First-principles data

* HfSnGe2O8 (Cmm2), +2.4% biaxial strain in the (010) plane, other dimensions held: PBEsol effective mass of electrons 0.24 m_e
* 3C-AlN: PBEsol effective mass of electrons 0.37 m_e
* In2TeSe, sheet: LDA effective mass of electrons 0.37 m_e
* Na2TaNbO6 (sodium tantalum niobium oxide) (Pm): BLYP effective mass of electrons 0.47 m_e
* Mg2AlTaO6 (magnesium aluminum tantalum oxide) (Fm-3m): PW91 effective mass of electrons 0.32 m_e
* cubic NaTaO3 (Pm-3m), +1% biaxial strain parallel to (001): LDA (remark: doubtful) effective mass of electrons 0.39 m_e
* WMoO6 (tungsten molybdenum oxide) (P4/n): PBE (remark: doubtful) effective mass of electrons 0.25 m_e
* HfZr2O6 (hafnium zirconium oxide) (P-3m1), pressurized to 4 GPa: PBE effective mass of electrons 0.91 m_e
* CsCl-type CsBr (Pm-3m): PBEsol+D3 effective mass of electrons 0.30 m_e
* Sc2GeHfO7 (Cm): r2SCAN effective mass of electrons 1.75 m_e
* Sc3Al2InN6 (scandium aluminum indium nitride) (C2/m): PBEsol effective mass of electrons 0.27 m_e
* Ga6AlP3As4 (R3m), +3% uniaxial deformation along [11-20], cell otherwise fixed: PBEsol effective mass of electrons 0.09 m_e
* cubic double perovskite Cs2CuBiBr6: PBEsol effective mass of electrons 0.28 m_e
* MgZnO2 (magnesium zinc oxide) (C2/m), +1.5% biaxial strain parallel to (001): r2SCAN effective mass of electrons 0.28 m_e
* BaSrHf2O6 (P4/mmm), +4.5% shear strain between [110] and [001]: r2SCAN (remark: doubtful: the result may have an error that comes from the set-up or the analysis) effective mass of electrons 0.48 m_e
* Sr2GaSbO6 (P4/mcc): PBEsol effective mass of electrons 0.30 m_e
* PbHfO2S (P4/mmm), pressurized to 6 GPa: r2SCAN effective mass of electrons 0.18 m_e
* elpasolite Na2LiAlH6, uniaxially strained by +1% along [110]: PBE effective mass of electrons 0.54 m_e
* Sc3InN4 (scandium indium nitride) (C2/m), -0.5% biaxial strain parallel to (001): PBEsol effective mass of electrons 0.35 m_e
* Mg2ZnO3 (C2/m), +0.75% biaxial strain in the (001) plane: PBE effective mass of electrons 0.29 m_e
* BaSrF4 (barium strontium fluoride) (P4/nmm): PBEsol effective mass of electrons 0.50 m_e
* WMoS4 (tungsten molybdenum sulfide) (Pm), +2.25% biaxial strain parallel to (001): LDA effective mass of electrons 0.56 m_e
* CsHSO4 (P21/c), -0.8% uniaxial strain along [100]: PBEsol effective mass of electrons 0.49 m_e
* ScPb2NbO6 (Pmm2), -4.5% biaxial strain in the (010) plane: AM05 (remark: doubtful) effective mass of electrons 0.89 m_e
* Zn4S3Te (Cm): r2SCAN effective mass of electrons 0.19 m_e
* Al2PAs (R3m): PBEsol effective mass of electrons 0.31 m_e
* MgMnS2 (magnesium manganese sulfide) (P-4m2): TPSS (remark: doubtful) effective mass of electrons 1.28 m_e
* Ga2Al2SnO8 (gallium aluminum tin oxide) (C2/m): r2SCAN effective mass of electrons 0.34 m_e
* rutile ZnF2, uniaxially strained by +3% along [001]: PBE+D3 effective mass of electrons 0.42 m_e
* Mg2Zn3O5 (magnesium zinc oxide) (Cm): SCAN effective mass of electrons 0.27 m_e
* B3PAs2 (Imm2): PBEsol (remark: doubtful) effective mass of electrons 0.30 m_e
* GeSnBr2I2 (R3m), +2.4% uniaxial strain along [1-100]: rev-vdW-DF2 effective mass of electrons 0.37 m_e